Ba3SrSc2Os2O12 (Pn-3m, cubic) by r2SCAN, by a search for non-collinear orders -> net moment μ_net with unconstrained spin directions 0.00 μB per formula unit
Fe4Mo2O9 (P-1, triclinic) by r2SCAN+U, by a search for non-collinear orders -> net moment μ_net with unconstrained spin directions 0.00 μB per formula unit
Sm2MoMn3Ge4 (P-4m2, tetragonal) by r2SCAN, by a search for non-collinear orders (remark: 4f moments left out) -> net moment μ_net with unconstrained spin directions 4.03 μB per formula unit
CsFeO2 (Cmce, orthorhombic) by r2SCAN+U, by a search for non-collinear orders -> net moment μ_net with unconstrained spin directions 0.00 μB per formula unit
Mn2PN3 (Cmc2_1, orthorhombic) by r2SCAN, by a search for non-collinear orders -> net moment μ_net with unconstrained spin directions 0.00 μB per formula unit
Ca4Fe5VO14 (Pma2, orthorhombic) by r2SCAN, by a search for non-collinear orders -> net moment μ_net with unconstrained spin directions 2.22 μB per formula unit
Cu3Ni2Re2O12 (Pn-3, cubic) by r2SCAN+U, by a search for non-collinear orders -> net moment μ_net with unconstrained spin directions 0.00 μB per formula unit
ZnWO3 (C2/m, monoclinic) by r2SCAN+U, by a search for non-collinear orders -> net moment μ_net with unconstrained spin directions 0.00 μB per formula unit